DFT results

ωB97M-V/SMD//B3LYP-D4 with no outer waters predicts that aqueous [ZrCl(OH)3(H2O)2] (distorted octahedral, singlet) has a Zr–Cl Wiberg bond index of 0.60, a lowest Zr–OH WBI of 0.82, a max. WBI(Zr–OH) of 0.91 and a Zr–OH2 Wiberg bond index of 0.28.